DFT results

InSc3Se6 (Pna21) by r2SCAN+rVV10 -> net moment 0.0 μB/atom
WBaRa2O6 (Fm-3m) by r2SCAN meta-GGA -> net moment 0.0 μB/atom
Ni5SbS2 (I4/mmm) by r2SCAN meta-GGA -> net moment 0.0 μB/atom
RhBa3Se5 (P63/mcm) by r2SCAN meta-GGA -> net moment 0.0 μB/atom
TiNiSiO5 (Pnma) by r2SCAN+U -> net moment 0.0 μB/atom
NiLiO2 (P21/c) by r2SCAN+U -> net moment 0.0 μB/atom
Al2Mn3Sc2B3 (C2/m) by r2SCAN meta-GGA (remark: the magnetic order is undecided) -> net moment 0.0 μB/atom
ScS2 (P2) by r2SCAN+rVV10 -> net moment 0.0 μB/atom